Simulation summary

Q: What does r2SCAN with a full core hole give for an O atom (neighbours Ga at 1.85 Å (which has 4 O), Zn at 1.87 Å (3 O), Ga at 2.13 Å (5 O), In at 2.28 Å (6 O)) in amorphous InGaZnO4 of low density (5.53 g/cm³) (defect-free, quenched sample 3, 1 eV broadening, energy scale calibrated to ZnO's measured peak) (remark: such values missed their lab check; a learned potential made the glass)?
A: The rising-edge energy at 0.25 Mb in the O K-edge absorption spectrum is 532.75 eV, the O K-edge XAS intensity-weighted average energy (IWAE, 528–548 eV) is 538.81 eV, the O K-edge XAS peak position (1st of 2 peaks) is 534.5 eV and the E$_{peak}$ (O K-edge XAS, 2nd of 2 peaks) is 538.8 eV.